First-principles data

α-cristobalite SiO2(101) surface with 4.9 single silanol groups/nm², reaction Ge-O-H* + ZnEt2 → Ge-O-ZnEt* + C2H6 (next cycle's ligand exchange; following O-H* + GeCl4 → O-GeCl3* + HCl and then O-GeCl3* + H2O → O-GeCl2(OH)* + HCl and then O-GeCl2(OH)* + H2O → O-GeCl(OH)2* + HCl and then O-GeCl(OH)2* + H2O → O-Ge(OH)3* + HCl; the grafted Ge is bonded to one O of the surface), lateral cell size 1.63 nm² | HSE06-D3(BJ)//r2SCAN+rVV10 with a ωB97M-V cluster correction (remark: not checked against measurements) | reactant Ead (negative for exothermic adsorption): -0.78 eV